Within r²SCAN+rVV10, the etch step H(g) → H (on its neighbour Si), with the surface's Si-Si parted (the first reaction of H• near the Ge-Si back bond of (*Si)2(*SiH)GeH; Ge in place of the reacting Si atom) on silicon (100)-(2×1) with a single hydrogen on each dimer atom (1.18 nm² supercell) is found to have a length of the Si–H bond formed in the reaction, in the product geometry of 1.51 Å.